AlRhO$_2$(OH)$_2$ [Pm] | r2SCAN+rVV10 | volume per atom 7.6 Å3/atom
CoVO$_3$F [P2$_1$/m] | r2SCAN+U | density 4.00 g cm⁻³
Ho$_2$O$_3$ [P$\bar{3}$m1] | HSE06 (remark: 4f levels left out) | calculated bandgap energy 5.91 eV [expt.: Ho2O3 (Ia-3): band gap 5.3 eV]
CoPtO$_3$ [C2/m] | r2SCAN+U | highest magnetic moment on any atom 2.63 μB | saturation magnetization 0.00 T | min(E$_{non}$-FM) − E$_{FM}$ -9 meV per magnetic atom
Li$_2$MnTiO$_4$ [C2] | r2SCAN+U | volume per atom 9.6 Å3/atom
Gd$_2$CuGe$_6$ [C2/m] | r2SCAN+rVV10 | volume per atom 19.3 Å3/atom
SrBe$_2$F$_6$ [P2] | r2SCAN | volume per atom 12.5 Å3/atom
marcasite LiO$_2$ [Pnnm], compare: mixture | PBE against the same mixture | ΔE$_{PBE}$ vs. competing-phase mixture 29 meV atom⁻¹